Pu2InGa (P4/mmm) by BEEF-vdW → net magnetization 0.0 μB per atom
Pd2NiIn (P4/mmm) by r²SCAN → net magnetization 0.2 μB per atom
monoclinic V6Fe11B5 (C2/m) by PBE → net magnetization 0.5 μB per atom
MnFe5PtPd (Amm2) by PBEsol → net magnetization 2.2 μB per atom
Co2Ag3Ru3 (Amm2) by r²SCAN → net magnetization 0.7 μB per atom
cubic TaNi7 (Fm-3m) by r²SCAN (remark: doubtful) → net magnetization 0.3 μB per atom
cubic Mn2CoZn (F-43m) by r2SCAN+rVV10 (remark: not the ground state) → net magnetization 2.1 μB per atom
monoclinic FeRuCo16 (C2/m) by HISS → net magnetization 2.0 μB per atom
trigonal CrPtF6 (P-31c), keeping the CoPtF6 lattice by r2SCAN+rVV10 → net magnetization 0.5 μB per atom